## Ca$_2$ScNbO$_6$ [No. 25]
MACE-MPA-0 (machine-learned potential) results
lowest zone-center optical phonon frequency (negative if imaginary): 57.23 cm⁻¹